Calculated properties

r2SCAN+rVV10 predicts that SnZnO2 in P4mm (at 6 GPa) has a volume per atom of 14.3 Å³ per atom.